First-principles data

Sc-doped wurtzite AlN with Sc on 50% of cation sites, (0001) film, in-plane biaxial strain +1%, a single quasi-random Al$_{24}$Sc$_{24}$N$_{48}$ configuration by r2SCAN (remark: the same calculation in r2SCAN+rVV10 missed its lab check) → electronic dielectric constant in the basal plane 5.36, ε∞ (E ∥ c) 5.75